LiSn2As2 [R-3m]; r²SCAN; width of the clear window above the lowest plasmon: 0.06 eV; width of the hyperbolic range of photon energy: 0.00 eV; chroma C*: 3; lightness L*: 71; redness a*: -1; yellowness b*: -3